First-principles data

1. As2Ga2In3P3 (No. 8), Ga(In)^{0} center (next to 3 As and 1 P), 30 atoms per supercell, pure elements as reference: PBEsol+D3 (remark: doubtful: it includes the strain energy of another functional's geometry) formation energy -0.16 eV
2. ordered Sn0.125Ge0.75Si0.125 (No. 156), V(Sn)^{0} center, 32 atoms per supercell, pure elements as reference: LDA (remark: doubtful: it includes the strain energy of another functional's geometry) formation energy 1.97 eV
3. AlGaIn2O6 (No. 187), Ga(In)^{0} center, 30 atoms per supercell, pure elements as reference: PBEsol formation energy -0.37 eV
4. PtSTe (No. 156), Pt(S)^{0} center, 27 atoms per supercell, pure elements as reference: SevenNet-0 (machine-learned potential) (remark: doubtful: it includes the strain energy of another functional's geometry) formation energy -0.29 eV